Calculated properties

1. monoclinic ZrO2 [P21/c], Au on Zr's site, charge -2, spin 1/2, about C1 symmetry, nucleus: O with 3 Zr at 2.15 to 2.22 Å and 1 Au at 2.22 Å, 2.22 Å from the atom with the most spin: r2SCAN on HSE06 geometries (remark: in a test radical the isotropic part was over 25% off the all-electron value) ¹⁷O Fermi contact term -75.5 MHz, anisotropic ¹⁷O hyperfine coupling constant b (A∥ = a + 2b) -20.8 MHz
2. monoclinic HfO$_{2}$ [P2$_{1}$/c], Va$_{\mathrm{O}}$–Zr$_{\mathrm{Hf}}$ complex, charge +1, spin 1/2, on the O site with 3 Hf at a mean 2.08 Å, about C1 symmetry, nucleus: O with 3 Hf at 2.06 to 2.10 Å, 3.62 Å from the atom with the most spin: HSE06 hybrid DFT ¹⁷O Fermi contact term -10.1 MHz, anisotropic ¹⁷O hyperfine coupling constant b (A∥ = a + 2b) -2.96 MHz, quadrupolar coupling constant χ of oxygen-17 0.75 MHz, quadrupolar asymmetry parameter η$_{Q}$ 0.75, N↑ − N↓ in the atom's Voronoi cell 0.042 electrons, PAW-sphere s spin population of the atom 0.001 electrons
3. HfZrO$_{4}$ [Pc], Ta$_{\mathrm{Hf}}$–F$_{\mathrm{O}}$ complex, polar orthorhombic phase, Hf and Zr in alternate (001) planes, charge -1, spin 1/2, on the O site with 2 Hf and 2 Zr at a mean 2.19 Å, about C1 symmetry, nucleus: O with 2 Zr at 2.04 to 2.21 Å and 1 Hf at 2.11 Å, 3.56 Å from the atom with the most spin: DD-PBE0 on HSE06 geometries (remark: this charge is never the stable one) ¹⁷O Fermi contact term -9.01 MHz, anisotropic ¹⁷O hyperfine coupling constant b (A∥ = a + 2b) -2.79 MHz, quadrupolar coupling constant χ of oxygen-17 1.32 MHz, N↑ − N↓ in the atom's Voronoi cell 0.037 electrons
4. MgO [Fm-3m], Ga on Mg's site next to Ti on Mg's site, charge 0, spin 1/2, about C2v symmetry, nucleus: O with 5 Mg at 2.01 to 2.16 Å and 1 Ga at 2.24 Å, 3.5 Å from the atom with the most spin, mean of 2 alike: PBEsol on HSE06 geometries (remark: this charge is never the stable one) ¹⁷O Fermi contact term 4.72 MHz, anisotropic ¹⁷O hyperfine coupling constant b (A∥ = a + 2b) 0.83 MHz, quadrupolar coupling constant χ of oxygen-17 0.59 MHz, N↑ − N↓ in the atom's Voronoi cell 0.001 electrons
5. α-Al2O3 [R-3c], Hf on Al's site next to a vacancy of Al, charge -1, spin 1/2, about C1 symmetry, nucleus: O with 4 Al at 1.86 to 2.02 Å, 2.5 Å from the atom with the most spin: PBEsol on HSE06 geometries ¹⁷O Fermi contact term -9.87 MHz, anisotropic ¹⁷O hyperfine coupling constant b (A∥ = a + 2b) -20.7 MHz, N↑ − N↓ in the atom's Voronoi cell 0.127 electrons
6. cubic Y$_{2}$O$_{3}$ [Ia$\bar{3}$], Si$_{\mathrm{Y}}$–Ge$_{\mathrm{Y}}$ complex, charge +1, spin 1/2, on the Y site with 6 O at a mean 2.28 Å and the Y site with 6 O at a mean 2.28 Å, about C1 symmetry, nucleus: O with 3 Y at 2.17 to 2.24 Å, 2.59 Å from the atom with the most spin, the higher in isotropic coupling's size of 2 such: HSE06 hybrid DFT (remark: this charge is never the stable one) ¹⁷O Fermi contact term -44.7 MHz, anisotropic ¹⁷O hyperfine coupling constant b (A∥ = a + 2b) -11.0 MHz, quadrupolar coupling constant χ of oxygen-17 -2.05 MHz, quadrupolar asymmetry parameter η$_{Q}$ 0.10, N↑ − N↓ in the atom's Voronoi cell 0.082 electrons, PAW-sphere s spin population of the atom 0.005 electrons
7. low quartz (SiO$_{2}$), Zr$_{\mathrm{Si}}$–Zr$_{\mathrm{Si}}$ complex, charge +1, spin 1/2, about C1 symmetry, nucleus: O with 1 Si at 1.62 Å and 1 Zr at 1.90 Å, 2.51 Å from the atom with the most spin: r2SCAN on HSE06 geometries (remark: in a test radical the isotropic part was over 25% off the all-electron value) ¹⁷O Fermi contact term -8.49 MHz, anisotropic ¹⁷O hyperfine coupling constant b (A∥ = a + 2b) -9.49 MHz
8. beta-Ga2O3 [C2/m], Cl on O's site next to Mg on Ga's site, charge +1, spin 1/2, on the O site with 3 Ga at a mean 1.91 Å and the Ga site with 6 O at a mean 2.00 Å, about C1 symmetry, nucleus: O with 2 Ga at 1.82 Å and 1 Mg at 1.95 Å, 2.82 Å from the atom with the most spin: HSE06 hybrid DFT ¹⁷O Fermi contact term -6.77 MHz, anisotropic ¹⁷O hyperfine coupling constant b (A∥ = a + 2b) -6.01 MHz, quadrupolar coupling constant χ of oxygen-17 5.44 MHz, quadrupolar asymmetry parameter η$_{Q}$ 0.58, N↑ − N↓ in the atom's Voronoi cell 0.032 electrons, PAW-sphere s spin population of the atom 0.001 electrons
9. quartz-type GeO$_{2}$, Va$_{\mathrm{Ge}}$–Hf$_{\mathrm{Ge}}$ complex, charge -1, spin 1/2, about C1 symmetry, nucleus: O with 1 O at 1.31 Å and 1 Ge at 1.85 Å, 1.31 Å from the atom with the most spin: HSE06 hybrid DFT ¹⁷O Fermi contact term -30.4 MHz, anisotropic ¹⁷O hyperfine coupling constant b (A∥ = a + 2b) -56.7 MHz, quadrupolar coupling constant χ of oxygen-17 -13.0 MHz, quadrupolar asymmetry parameter η$_{Q}$ 0.19, N↑ − N↓ in the atom's Voronoi cell 0.308 electrons, PAW-sphere s spin population of the atom 0.005 electrons
10. hexagonal BN, Va$_{\mathrm{B}}$–O$_{\mathrm{N}}$ complex, at the measured lattice, charge -1, spin 1/2, about C2v symmetry, nucleus: O with 2 B at 1.36 to 1.37 Å, part of the defect, 2.71 Å from the atom with the most spin: PBEsol on HSE06 geometries ¹⁷O Fermi contact term 4.16 MHz, anisotropic ¹⁷O hyperfine coupling constant b (A∥ = a + 2b) 0.30 MHz, quadrupolar coupling constant χ of oxygen-17 5.83 MHz, N↑ − N↓ in the atom's Voronoi cell 0.002 electrons
11. HfSiO$_{4}$ [I4$_{1}$/amd], Co$_{\mathrm{Hf}}$, charge -1, spin 2, about C2v symmetry, nucleus: O with 1 Si at 1.62 Å, 1 Hf at 2.10 Å and 1 Co at 2.12 Å, 2.12 Å from the atom with the most spin, mean of 2 alike: HSE06 hybrid DFT ¹⁷O Fermi contact term -13.1 MHz, anisotropic ¹⁷O hyperfine coupling constant b (A∥ = a + 2b) -5.90 MHz, quadrupolar coupling constant χ of oxygen-17 3.59 MHz, quadrupolar asymmetry parameter η$_{Q}$ 0.30, N↑ − N↓ in the atom's Voronoi cell 0.123 electrons, PAW-sphere s spin population of the atom 0.007 electrons
12. rutile (TiO$_{2}$), Co$_{\mathrm{Ti}}$, charge +1, spin 1, about C1 symmetry, nucleus: O with 3 Ti at 1.87 to 2.01 Å, 2.79 Å from the atom with the most spin: r2SCAN on HSE06 geometries (remark: this charge is never the stable one; in a test radical the isotropic part was over 25% off the all-electron value) ¹⁷O Fermi contact term -2.19 MHz, anisotropic ¹⁷O hyperfine coupling constant b (A∥ = a + 2b) -1.73 MHz
13. hexagonal La2O3 [P-3m1], Al on La's site next to Zr on La's site, charge 0, spin 1/2, about Cs symmetry, nucleus: O with 1 Zr at 2.05 Å and 3 La at 2.40 to 2.46 Å, 2.05 Å from the atom with the most spin, mean of 2 alike: PBEsol on HSE06 geometries (remark: this charge is never the stable one) ¹⁷O Fermi contact term -1.05 MHz, anisotropic ¹⁷O hyperfine coupling constant b (A∥ = a + 2b) -3.77 MHz, quadrupolar coupling constant χ of oxygen-17 -0.54 MHz, N↑ − N↓ in the atom's Voronoi cell 0.058 electrons